DFT results

B1 NaH was studied in HSE06@PBE, where its calculated band gap equals 4.81 eV.